Within hybrid DFT (HSE06), triclinic Au₄SiGeO₆ [No. 1] (remark: doubtful: it includes the strain energy of another functional's geometry) is found to have a mixing enthalpy with respect to Cc Au₂GeO₃ and Cc Au₂SiO₃ of 2.062 meV atom⁻¹.